First-principles data

* lead bismuth oxide (PbBi6O12) in #2: r2SCAN meta-GGA formation enthalpy -1.16 eV/atom
* ZnInNS in #160: r2SCAN+rVV10 average volume per atom 17.2 Å^3/atom
* Sc3Ru4Sn intermetallic in #229, (211) surface: r2SCAN meta-GGA work function 4.03 eV
* Cs2Sn2Te3 in I213, temperature: 300: Boltzmann equation in PET-MAD, on a structure that the potential relaxed and DFT didn't avg. phonon linewidth/frequency (300 K, BTE, ML potential) 12.18 %
* gallium aluminum antimonide (GaAl4Sb5) in #82: DD-r2SCANH with spin-orbit coupling excess of the smallest direct bandgap over the fundamental bandgap at the DD-r2SCANH level 0.31 eV
* BeSiS3 in P42/mnm, temperature: 300: Boltzmann equation in r2SCAN mean phonon Γ/ω at room temperature (r2SCAN BTE) 0.54 %, coherence fraction κC/(κP + κC) at room temperature from r2SCAN BTE calculations 1.50 %
* BaPd in Fm-3m: r2SCAN meta-GGA formation enthalpy -0.46 eV/atom
* W5Mo intermetallic in #65, (151) surface: r2SCAN+rVV10 E_surf 4.06 J m-2